DFT results

Crystal	Symmetry	System	Method	Remark	Smallest-magnitude principal component of the indium-115 hyperfine interaction [MHz]	¹¹⁵In A-tensor principal component (middle in magnitude) [MHz]	¹¹⁵In hyperfine A-tensor eigenvalue with the largest absolute value [MHz]
bixbyite In2O3	Ia-3	Ga on In's site, charge +1, spin 1/2, on the In site with 6 O at a mean 2.18 Å, about C1 symmetry, nucleus: In with 6 O at 2.11 to 2.26 Å, 4.81 Å from the atom with the most spin	HSE	the isotropic part lacks core polarization	-38.3	-42.4	-43.1